Computed values

r2SCAN on r2SCAN+rVV10 geometries gives intact adsorbed MeSO3H on adsorbate-free Mo(110) (coverage 0.89 per nm²) (remark: at best metastable, as a reacted form is lower) a post-adsorption work function φ of 3.23 eV.
B3LYP-D4/C-PCM gives the second intermediate in the aqueous cleavage of the W-O bond of WO2(OH)-OWO2OH (a cluster model of WO3) by two HF (3 further explicit waters, etchant at 1 mol/L, its parts already together, a path on which the metal first binds the new group; at this point: with the bond whole and a new group other than water on the metal) a W-O bond distance (bond to the leaving group) of 2.366 Å, a tungsten–fluorine distance in the new bond of 1.933 Å and a ∠(new ligand–central atom–leaving group) of 76 degrees.
PBE0-D3(BJ) predicts that the gas-phase reaction InCl3(OH2) → InCl3 + H2O has a d_reactant(In-O), leaving ligand of 2.297 Å, an overall Wiberg-Mayer bond order between the leaving ligand and the rest of the complex of 0.27, a relaxed stretching force constant of the bond being broken of 71 N/m, a sum of Bader atomic charges over the leaving ligand in the reactant of 0.07 e and an electronic dissociation energy to unrelaxed fragments of 90 kJ/mol.
ωB97M-V/C-PCM//B3LYP-D4 gives the scission of the Si-N bond of Si(NH2)3-NHSiH3 (a Si3N4 model cluster) by HF2⁻ in aqueous solution (3 further explicit waters, etchant at 1 mol/L, associative path) (remark: this method missed its lab check; the change with temperature is unreliable; probably overstates the barrier, as another protonated group would leave first; ωB97M-V's Si-N barriers are far below those from measured etch rates) a log10(k_Eyring/s⁻¹) per bond at 80 °C with 1 mol/L etchant of 2.6.
LDA predicts that HfO2 (polar orthorhombic Pca2₁) doped with B on 6.25% of the cation sublattice and charge-balanced by vacancies on 1.56% of O sites (stress-free, one quasi-random Hf30B2O63 cell) (remark: not checked against measurements) has a cell parameter a of 5.167 Å, a lattice constant b of 5.006 Å and a lattice constant c of 4.981 Å.
LAK on r2SCAN geometries predicts that an O atom (bonded to 4 Zn at 1.92 to 2.03 Å) in amorphous oxide with a metal composition of In:Ga:Zn = 1:3:6 (defect-free, quenched sample 2) (remark: such values missed their lab check; a learned potential made the glass) has a ¹⁷O quadrupole coupling C_Q (eQV_zz/h) of 1.54 MHz.
ωB97M-V//ωB97X-D3(BJ) gives the bimolecular gas-phase exchange MoO2Br2 + SiH2Cl2 → MoO2BrCl + SiH2BrCl (remark: not checked against measurements) a ΔH_rxn at 298 K of 9.5 kJ/mol, a ΔG_rxn (100 °C, 1 bar) of 4.6 kJ/mol, a ΔG_rxn (200 °C, 1 bar) of 3.2 kJ/mol, a ΔG_rxn (300 °C, 1 bar) of 1.8 kJ/mol and a ΔG_rxn (400 °C, 1 bar) of 0.3 kJ/mol.
ωB97M-V/SMD//B3LYP-D4 gives the first transition state in the aqueous cleavage of the Si-F bond of Si(OSiH3)3-F (a cluster model of fluorinated SiO2) by water (helped by H3PO4) (3 further explicit waters, etchant at 1 mol/L, associative path; at this point: Si-O forms) a Si–F(leaving group) Wiberg bond index of 0.55, an IAO atomic charge at the Si centre of 1.94 e, a q_IAO(leaving F) of -0.60 e and a Wiberg bond index of the forming Si–O bond of 0.23.
LAK on r2SCAN geometries predicts that an O atom (bonded to 2 In and 1 Ga; to 3 In and 1 Ga without the defect; 2.46 Å from the defect) at an O vacancy (charge +2; the missing O was bonded to 4 In; nearest metals In at 2.3 Å, In at 2.3 Å, In at 2.6 Å, In at 2.6 Å and In at 3.3 Å) in amorphous oxide with a metal composition of In:Ga:Zn = 4:2:3 (remark: such values missed their lab check; a learned potential made the glass; the sign means little, as η is near 1) has a ¹⁷O quadrupole coupling C_Q (eQV_zz/h) of -3.91 MHz.
a collision-limit estimate on PBE0-D3(BJ) gives the gas-phase reaction Hf(tBu)Cl3 → HfCl3 + tBu (remark: not checked against measurements) an upper bound on log10(k∞/s⁻¹) at 200 °C of -9.5, an upper bound on log10(k∞/s⁻¹) at 300 °C of -4.5 and an upper bound on log10(k∞/s⁻¹) at 400 °C of -0.9.
HSE06-D3(BJ)//r2SCAN+rVV10 with a CCSD(T) cluster correction gives the reaction O-MoCl4* + GeH4 → O-MoHCl3* + GeH3Cl (ligand swap with a co-reactant; following O-H* + MoCl5 → O-MoCl4* + HCl; the grafted Mo is bonded to one O of the surface) on α-cristobalite SiO2(101) with 4.9 single silanols per nm² (1.63 nm² cell) (remark: not checked against measurements) an activation energy from the adsorbed state of 0.79 eV, a ΔETS with reactants at infinite separation as reference of 0.61 eV, a barrier for the back reaction of the adsorbed products of 1.02 eV and an overall energy barrier including desorption (largest rise from any state to a later one) of 0.79 eV.
scalar-relativistic ωB97M-V gives an isolated neutral Fe–Pd atom pair (lowest electronic state found, classical scattering by the repulsive part of the potential, by centre-of-mass energy) (remark: not checked against measurements) a momentum transfer cross-section σmt at a collision energy of 100 eV of 3.88 Å², a momentum transfer cross-section σmt at a collision energy of 300 eV of 2.44 Å², a momentum transfer cross-section σmt at a collision energy of 1000 eV of 1.38 Å² and a momentum transfer cross-section σmt at a collision energy of 3000 eV of 0.746 Å².